ordered Sn₀.₂Si₀.₈C (Cm), neutral vacancy on the Si sublattice (V_Si) (site 3 of 4), pure-element reservoirs, 30-atom supercell by r²SCAN (remark: doubtful: it includes the strain energy of another functional's geometry) -> E_form 7.67 eV